Computed values

compound; symmetry; system; theory; remark; surface energy [J/m2]; measured
SnTeSe (100) surface; P2₁/m, no. 11; -; r²SCAN+rVV10; perhaps lowered by a distortion; 0.27; -
GaMn₂Li₂Te₅ (001) surface; P2₁, no. 4; -; r²SCAN; -; 0.29; -
W₅Si₃ (110) surface; I4/mcm, no. 140; -; r²SCAN; -; 2.35; -
FeBrCl₂ (301̄) surface; C2/c, no. 15; -; r²SCAN+U+rVV10; perhaps lowered by a distortion; 0.15; -
orthorhombic MnLiO₂ (010) surface; -; -; r²SCAN; -; 0.41; -
Co₆Mn₄CrVB₆ (100) surface; Pm, no. 6; -; r²SCAN; -; 2.82; -
reidite (ZrSiO₄); I4₁/a, no. 88; (103) facet; r²SCAN; -; 1.43; -
Fe₇Ge (110) surface; Im3̄m, no. 229; -; r²SCAN+rVV10; -; 2.52; -
Fe₂O₃ (100) surface; Cmc2₁, no. 36; -; r²SCAN+U; -; 0.96; Fe2O3 (R-3c): mean surface energy 1.357 J/m²
Zr₂Be₃O₇ (201) surface; P4̄2₁m, no. 113; -; r²SCAN; -; 1.36; -
GaSe (010) surface; Pbca, no. 61; -; r²SCAN+rVV10; -; 0.48; -
NiBe; P213; (111) surface, no spin; r²SCAN; -; 2.43; -
BiSnZnCdSbTe (112̄0) surface; P3m1, no. 156; -; r²SCAN+rVV10; -; 0.48; -
Fe8Si; R-3; (22-43) surface; r²SCAN; -; 2.44; -
InBiBa₂O₆ (311) surface; Fm3̄m, no. 225; -; r²SCAN; -; 1.09; -
Li4Mn3Ga2Te9; C2; (20-1) surface; r²SCAN; -; 0.27; -
Ca2TiVN4; P21/m; (10-1) surface; r²SCAN; -; 1.22; -
Co₉Si₄B₂ (110) surface; I4̄2m, no. 121; -; r²SCAN; -; 2.41; -
Cs4SiTe4; P-43m; (110) surface; r²SCAN; -; 0.08; -
Al₂Mn₂O₇ (021) surface; P1̄, no. 2; -; r²SCAN; -; 1.56; -
Ga₆HgGeAs₈ (331) surface; F4̄3m, no. 216; -; r²SCAN; -; 0.70; -
KSbF₆ (320) surface; Fm3̄m, no. 225; -; r²SCAN; perhaps lowered by a distortion; 0.12; -
Si₂N₃H (123̄0) surface; P6₃/m, no. 176; -; r²SCAN+rVV10; -; 2.09; -
Al₂Cr₃Ti (011̄1) surface; P3̄m1, no. 164; -; r²SCAN; -; 1.95; -